Calculated properties

With ωB97M-V/SMD//B3LYP-D4 with 12 explicit outer waters, we obtain for the [Sn(C$_2$H$_9$N$_2$)(OH)(H$_2$O)$_2$]2+ cation in aqueous media (seesaw, singlet, ligand bound by 1 amine N, protonated at amine N; ligand, in any protonation state: ethylenediamine) a total intrinsic atomic orbital charge on the outer waters of 0.30 e.
With r2SCAN, we obtain for an O atom (bonded to 1 In, 2 Ga and 1 Zn; 2.58 Å from the defect) at an O vacancy (charge 0; the missing O was bonded to 2 In, 1 Ga and 1 Zn; nearest metals In at 1.9 Å, Ga at 2.2 Å, Zn at 2.4 Å, In at 2.8 Å and Ga at 3.5 Å) in amorphous InGaZnO_x (In/Ga/Zn molar ratio 2/3/1) (remark: such values missed their lab check; a learned potential made the glass) a quadrupole coupling C_Q of ¹⁷O of -1.70 MHz and a field-gradient asymmetry η of 0.77.
With HSE06-D3(BJ)//r2SCAN+rVV10, we obtain for the reaction Cl* + H* → HCl(g) (recombinative desorption) at two top atoms that face each other across a trough (Ga-Cl and N-H) on otherwise clean (10$\bar{1}$0)-oriented GaN surface (1.32 nm² slab cell) (remark: r2SCAN+rVV10 missed its lab check on barriers; no saddle was found) an activation barrier of 2.95 eV.
Calculations on the reaction F* + H* → HF(g) (recombinative desorption) at two bonded surface atoms (Ge-F and Sn-H) on H-covered Ge(110) surface, apart from the reacting sites (1.36 nm² slab cell) with HSE06-D3(BJ)//r2SCAN+rVV10 (remark: not checked against measurements) yield a reaction energy (to the separated products) of 1.23 eV, a reaction energy (to the adsorbed products, before desorption) of 0.93 eV and a desorption energy of the gaseous product of 0.30 eV.